r2SCAN meta-GGA run on SrMnRhGe2 [I-4m2] finished: DOS at EF = 0.41 per eV per atom